Crystal  Space group  System  Functional  Result
NaRb5C36F6  Pm  spin-unpolarized  r2SCAN+rVV10  volume 12 Å³/atom
dysprosium silver selenide DyAgSe2  P212121  -  r2SCAN  volume 25 Å³/atom
intermetallic K3Au4  R-3m  compare: mixture  PBEsol  band gap in PBEsol 0.00 eV
diamminenickel(II) chloride (Ni(NH3)2Cl2)  Imm2  -  r2SCAN+rVV10  net moment 0.0 μB/atom